SOGGA gives RbKGa2H2 (Cm, monoclinic) an enthalpy of mixing ΔH_mix from the R-3m end members KGaH and RbGaH of 1.995 meV per atom.
HSE06 gives RbK3Ga4H4 (Pm, monoclinic) (remark: doubtful: it includes the strain energy of another functional's geometry) an enthalpy of mixing ΔH_mix from the R-3m end members KGaH and RbGaH of 1.662 meV per atom.